Simulation summary

When the α-PbO2-type GeO2(010) surface (Pbcn) (thickness t = 10.8 Å) is calculated with SevenNet-0 (machine-learned potential), the surface formation energy is 1.17 J/m2.
We ran r2SCAN+D3(BJ) on the ordered Ga0.5Al0.5Sb0.5As0.5(11-20) surface (R3m) (thickness t = 8.3 Å) (remark: doubtful: it includes the strain energy of another functional's geometry) and found that its surface formation energy is 0.76 J/m2.
We ran PET-MAD-S 1.6 (machine-learned potential) on the intermetallic RuIr(11-20) surface (P-6m2) (thickness t = 6.8 Å) and found that its surface formation energy is 3.31 J/m2.
When the C54 TiSi2(001) surface (Fddd) (thickness t = 6.4 Å) is calculated with SevenNet-l3i5 (machine-learned potential), the surface formation energy is 1.64 J/m2.
We ran LDA on the (11-20) surface of InGaAsSb (R3m) (8.5 Å film) and found that its surface formation energy is 0.46 J/m2.
When the intermetallic Co2NiCu(100) surface (I4/mmm) (thickness t = 3.4 Å) is calculated with PBEsol, the surface formation energy is 2.38 J/m2.
When the 2H-CuInO2(11-20) surface (thickness t = 5.0 Å) is calculated with LDA+U (remark: doubtful: it includes the strain energy of another functional's geometry), the surface formation energy is 1.30 J/m2.
We ran BLYP on the intermetallic RuRhAl2(110) surface (P4/mmm) (thickness t = 10.5 Å) (remark: doubtful: it includes the strain energy of another functional's geometry) and found that its surface formation energy is 1.48 J/m2.
When the intermetallic FeCu(110) surface (P4/mmm) (thickness t = 8.7 Å) is calculated with PBEsol, the surface formation energy is 2.17 J/m2.
We ran SevenNet-0 (machine-learned potential) on the (001) surface of GeSiO4 (P21) (7.0 Å film) and found that its surface formation energy is 1.44 J/m2.
We ran PET-OMAD-S (machine-learned potential) on the (100) surface of RuB2 (Pmmn) (4.3 Å film) and found that its surface formation energy is 2.91 J/m2.
When the Hf5CN4(110) surface (I4/m) (thickness t = 20.4 Å) is calculated with PBE, the surface formation energy is 2.04 J/m2.
We ran LDA on the (100) surface plane of cobalt nickel boride CoNiB2 (Pmn21) (thickness t = 7.4 Å) (remark: doubtful: it includes the strain energy of another functional's geometry) and found that its surface formation energy is 3.41 J/m2.
When the (100) surface plane of platinum nickel silicide PtNiSi2 (Pmn21) (thickness t = 5.2 Å) is calculated with rVV10 (remark: doubtful: it includes the strain energy of another functional's geometry), the surface formation energy is 1.71 J/m2.
We ran PET-OMAD-S (machine-learned potential) on the (11-20) surface of CsLiS (P63/mmc) (6.4 Å film) and found that its surface formation energy is 0.35 J/m2.
When the ordered Ga0.5Al0.5Sb(11-20) surface (R3m) (thickness t = 4.4 Å) is calculated with PBE+D3(BJ), the surface formation energy is 0.60 J/m2.
We ran PBE on the Zn3STe2(010) surface (Cm) (thickness t = 6.3 Å) and found that its surface formation energy is 0.27 J/m2.
We ran PET-OMAD-S (machine-learned potential) on the FeB-type HfSi(010) surface (thickness t = 7.5 Å) and found that its surface formation energy is 2.02 J/m2.
When the (010) surface plane of niobium vanadium oxide NbVO5 (Cm) (thickness t = 9.3 Å) is calculated with LDA (remark: doubtful: it includes the strain energy of another functional's geometry), the surface formation energy is 0.80 J/m2.
When the Heusler LuCu2In(110) surface (thickness t = 9.3 Å) is calculated with PBE, the surface formation energy is 1.21 J/m2.
We ran PBE on the (11-20) surface of Al2CS (R3m) (10.4 Å film) and found that its surface formation energy is 1.15 J/m2.
We ran MEAM (force field) on the intermetallic Fe3Ni2(001) surface (Immm) (thickness t = 6.6 Å) and found that its surface formation energy is 2.20 J/m2.
We ran PET-MAD-S 1.6 (machine-learned potential) on the In2BSb3(100) surface (Imm2) (thickness t = 4.2 Å) and found that its surface formation energy is 0.39 J/m2.
When the rocksalt HfN(001) surface (thickness t = 11.2 Å) is calculated with PBEsol, the surface formation energy is 1.73 J/m2.
We ran EAM (force field) on the L11 PtCu(10-10) surface (thickness t = 6.3 Å) and found that its surface formation energy is 2.58 J/m2.
When the intermetallic MoPt2(001) surface (Immm) (thickness t = 12.4 Å) is calculated with PET-OMAD-S (machine-learned potential), the surface formation energy is 2.42 J/m2.
When the (001) surface plane of moganite (SiO2) (thickness t = 13.7 Å) is calculated with PBEsol, the surface formation energy is 2.20 J/m2. When SiO2 (amorphous) is measured, the mean surface energy is 0.259 J/m² (296 K, surface enthalpy, dried precipitated silica gel, heat of solution calorimetry).
We ran PBEsol on the InGaBAs3(11-20) surface (P3m1) (thickness t = 3.9 Å) and found that its surface formation energy is 0.33 J/m2.
We ran SevenNet-0 (machine-learned potential) on the (11-20) surface plane of indium aluminum oxide InAlO3 (R3c) (thickness t = 7.7 Å) and found that its surface formation energy is 1.04 J/m2.
When the ordered Sc0.75Al0.25N(11-20) surface (R-3m) (thickness t = 4.6 Å) is calculated with PBEsol, the surface formation energy is 3.14 J/m2.
We ran PBE+D2 on the (11-20) surface of Al2AsSb (P3m1) (10.4 Å film) (remark: doubtful: it includes the strain energy of another functional's geometry) and found that its surface formation energy is 0.66 J/m2.
We ran EAM (force field) on the ordered W0.5Mo0.5(010) surface (Cmmm) (thickness t = 18.0 Å) and found that its surface formation energy is 2.38 J/m2.